{"compound": "HfO2(-111) (monoclinic, hydroxylated, 2.3 terminal OH nm⁻² + 2.3 bridging OH nm⁻²)", "system": "Cl atom (in Cl3HMoO; bonded to Mo) of the adsorbed product of the step O-MoCl4* + H2O → O-MoCl3(OH)* + HCl (earlier: MoCl5 binds at O-H and loses Cl as HCl), adsorbate coverage of 0.76 per nm²", "method": "PBEsol ΔSCF on r²SCAN+rVV10 geometries", "remark": "its lab check passed, but had no case like this; the product may have lower forms", "BE(Cl 2p3/2) relative to E_vac of the surface prior to adsorption (single-line experimental calibration) [eV]": 203.69}
{"compound": "clean Pt(111)", "system": "Cl atom (in Cl4W; bonded to W, and to Pt of the surface) of the adsorbed product of the step WCl5 → WCl4* + Cl*, adsorbate coverage of 0.94 per nm²", "method": "PBEsol ΔSCF on r²SCAN+rVV10 geometries", "remark": "its lab check passed, but had no case like this; the program warned about the relaxation's electronic state; the product may have lower forms", "BE(Cl 2p3/2) relative to the Fermi edge with single-line experimental calibration [eV]": 197.93}
{"compound": "tetragonal BTO", "system": "Au interstitial (Au_i)", "method": "DD-RSH-CAM", "remark": "the perfect host is probably unstable at 0 K; a lower state may be missing; spin-orbit coupling matters here, and is left out; less sure for a partly filled d or f shell; this method missed its lab check", "transition level (1+/3+) above Ev [eV]": 2.74, "transition level (1+/3+) below Ec [eV]": 1.57}
{"compound": "Re/1H-MoS2 free-standing monolayer with a four-S vacancy cluster made of two adjacent empty columns (one Re atom)", "method": "r²SCAN+rVV10", "remark": "this method missed its lab check", "ETS − E_free atom for penetration through the sheet [eV]": -3.96}
{"compound": "niobium monocarbide", "space_group": "Fm-3m", "system": "Ag diffusion via vacancies, on the C sublattice, in a pair with one C vacancy", "method": "r2SCAN", "Bader charge on Ag at the saddle point [e]": -0.57, "m_Ag at the TS [Bohr magnetons]": 0, "relaxation volume at the saddle point [Å3]": 18.7, "minimum Ag-C distance at the transition state [angstrom]": 2.16, "minimum Ag-Nb distance at the transition state [angstrom]": 2.49}
{"compound": "gaseous LaI3", "system": "name: lanthanum triiodide", "method": "binary-encounter-Bethe (BEB) theory on G0W0 levels//ωB97X-D3(BJ)", "remark": "not checked against measurements", "total electron-impact ionization cross section at 10 eV [Å²]": 0.159, "total electron-impact ionization cross section at 12 eV [Å²]": 3.33, "total electron-impact ionization cross section at 15 eV [Å²]": 8.16, "total electron-impact ionization cross section at 20 eV [Å²]": 13.7, "total electron-impact ionization cross section at 30 eV [Å²]": 19.6, "total electron-impact ionization cross section at 50 eV [Å²]": 22.6}
{"compound": "aluminum antimonide", "space_group": "F-43m", "system": "aluminum recoil atom, PKA bonded to 4 Sb, 144-atom supercell, T = 0 K, recoil about 3° off [100] and 53° from the direction to a bonded neighbor, impact parameter 2.0 Å with the Sb atom 4.7 Å ahead, single trajectory at a PKA energy of 14.3 eV", "method": "r2SCAN", "remark": "not checked against measurements; run without spin, though a magnetic state lies lower", "stored defect energy after relaxation [eV]": 4.79}
{"compound": "Pt(001)/P4mm-PbZr0.5Ti0.5O3(001)/Pt(001) junction in short circuit", "system": "16 cation planes thick, ending in (Zr,Ti)O2 below and PbO above, ordered alloy, fcc Pt strained to fit the film, abrupt single-domain model, at the bottom electrode", "method": "LDA on r²SCAN+rVV10 geometries", "remark": "the same calculation in r2SCAN+rVV10 missed its lab check; includes any change in the interface's bonding", "switching-induced shift of the electron injection barrier (P away from minus toward the electrode) [eV]": 0.51}
{"compound": "amorphous InGaZnO4 of low density (5.53 g/cm³)", "system": "O atom (neighbours Zn at 1.92 Å (which has 3 O), In at 2.07 Å (6 O), In at 2.14 Å (4 O); 2.65 Å from the defect) at an O vacancy with one H 2.2 Å away (charge -1; as H on metal; the missing O was bonded to 2 In and 1 Ga; the metals nearest to the vacant site are In at 1.4 Å, In at 1.9 Å, Ga at 2.9 Å, Zn at 3.0 Å and Ga at 3.1 Å)", "method": "r²SCAN ΔSCF", "remark": "not checked against measurements; a learned potential made the glass; it may ionize in a larger cell; metals trap two of the electrons, and in HSE06 such forms are almost never as stable as charge +1; without the cell's charged background, about 0.2 eV higher per unit of positive charge", "oxygen 1s core-level binding energy minus its mean value in the film without defects [eV]": -1.00}
{"compound": "gas-phase abstraction WH2Cp2 + CF3 → WHCp2 + CHF3", "method": "transition-state theory with Eckart tunneling on PW6B95-D3(BJ)//ωB97X-D3(BJ)", "remark": "not checked against measurements; overstated, as the saddle lies below the reactants; strong spin-orbit coupling is left out", "base-10 logarithm of the limiting high-pressure rate constant k∞ in cm³ molecule⁻¹ s⁻¹ at 100 °C": -12.7, "base-10 logarithm of the limiting high-pressure rate constant k∞ in cm³ molecule⁻¹ s⁻¹ at 200 °C": -13.1, "base-10 logarithm of the limiting high-pressure rate constant k∞ in cm³ molecule⁻¹ s⁻¹ at 300 °C": -13.3, "base-10 logarithm of the limiting high-pressure rate constant k∞ in cm³ molecule⁻¹ s⁻¹ at 400 °C": -13.5}
{"compound": "clean Ni(111)", "system": "ordered monolayer of the alkyne C20H38 (R-C≡CH → RCC* + ½ H2, R = octadecyl), 5.5 molecules/nm², 2 per cell", "method": "optB88-vdW on rev-vdW-DF2 geometries", "remark": "not checked against measurements; uncertain by about 0.2 μB", "adsorbate-induced shift in the spin moment of the FM slab [μB per molecule]": -1.2}
{"compound": "amorphous In-Ga oxide (In:Ga = 1:5)", "system": "O atom (bonded to 3 Ga; 2.80 Å from the defect) at an O vacancy (charge 0; the missing O was bonded to 1 In and 2 Ga; nearest metals Ga at 1.4 Å, In at 2.0 Å, Ga at 2.7 Å, Ga at 2.9 Å and Ga at 3.3 Å)", "method": "r2SCAN", "remark": "such values missed their lab check; a learned potential made the glass", "¹⁷O NMR quadrupolar coupling parameter C_Q [MHz]": 4.12, "asymmetry parameter η of the electric field gradient tensor": 0.07}
{"compound": "bare TiN(100)", "system": "etch step *NH2 + *NH → *N + NH3(g) (NH3 forming from NH2 and a neighbouring NH; once the site has reacted with 3 HBr), 1.16 nm² cell", "method": "r²SCAN+rVV10", "remark": "the reference surface relaxed to a lower form; the saddle covers only a later part of the step", "q_Bader(H, reacting atom) at the TS [e]": 0.47}
{"compound": "amorphous HfO2 on an amorphous In2O3 substrate", "system": "Hf atom (bonded to 6 O at 1.94 to 2.22 Å; 2.4 Å from the defect's centre; 0.7 Å into the amorphous HfO2 from the interface) at an O vacancy (charge +2; 1.3 Å into the amorphous In2O3 from the interface) in a stack", "method": "r²SCAN ΔSCF on HSE06 geometries", "remark": "atoms' shifts narrowly missed their lab check; one small model of the interface; includes a wider rearrangement of the stack; the frozen core made Hf's shifts 21% too large in test molecules", "core-level shift (CLS) of Hf 4f from its mean binding energy inside the pristine (defect-free) amorphous HfO2 [eV]": -0.22}
{"compound": "slab model of the orthorhombic Pca21 Hf0.5Zr0.5O2 (010) surface (free-standing, 6 cation layers)", "system": "polar axis c, Hf and Zr in alternate planes, 2×1 cell, bare, doped with 1 Ge for Hf per 53 Å² cell, dopants in the middle layers", "method": "one-shot HSE06 on r²SCAN+rVV10 orbitals and geometries", "remark": "not checked against measurements", "E_sol (from rutile GeO2, releasing m-HfO2) [eV per Ge]": 0.364}
{"compound": "amorphous In-Ga-Zn-O (In:Ga:Zn = 3:2:1)", "system": "O atom (neighbours Ga at 2.02 Å (which has 5 O), In at 2.09 Å (5 O), In at 2.12 Å (4 O), In at 2.35 Å (6 O)), quenched, defect-free, sample ID 5, 1 eV broadening applied, energy calibrant: measured ZnO peak", "method": "r²SCAN with half a core hole", "remark": "not checked against measurements; a learned potential made the glass", "X-ray absorption cross-section σ at O K-edge peak 1 of 4 [Mb]": 0.72, "σ_abs at O K-edge peak 2 of 4 [Mb]": 1.13, "σ_peak (O K-edge XAS, peak 3 of 4) [Mb]": 0.95, "oxygen K-edge X-ray absorption cross section at peak 4 of 4 [Mb]": 0.98}